First-principles data

With PET-OMat-S (machine-learned potential), we obtain for PdPtNi2 in R-3m a K0 of 197 GPa.

With PET-OMat-S+D3(BJ) (machine-learned potential), we obtain for SbSeS in C2/m a K0 of 36 GPa.

With MACE-MPA-0 (machine-learned potential), we obtain for Ga4Al2PAs5 in P3m1 a K0 of 76 GPa.

Measurements on VCl2 (P-3m1) find a bulk modulus of 22.5 GPa. Calculations on 1T-vanadium dichloride with PET-OMat-S+D3(BJ) (machine-learned potential) (remark: not the ground state) yield a K0 of 19 GPa.